Computed values

Task: estimate the HSE06-D3(BJ) result for the band of the Hf-Cl stretch of Cl bonded to Hf (one mode per cell) at the reacting site after the step O-HfCl3* + H2 → O-HfHCl2* + HCl (earlier: HfCl4 binds at O-H and loses Cl as HCl) on α-cristobalite SiO2(101) with 4.9 single silanols per nm² (1.6 nm² cell) (remark: the product may have lower forms).
Answer: bond length averaged over the stretching bonds 2.314 angstrom

Task: estimate the rev-vdW-DF2 result for the band of the O-H stretch of hydrogen-bonded OH bonded to two Hf (the lower in wavenumber of 2 such; one mode per cell) at the reacting site after the step O-H* + MoF6 → O-MoF5* + HF on hydroxylated m-HfO2(-111) with 2.3 terminal and 2.3 bridging OH groups per nm² (lateral cell size 1.3 nm²) (remark: other bonds also changed, which the equation doesn't show; the product may have lower forms).
Answer: bond length averaged over the stretching bonds 1.009 angstrom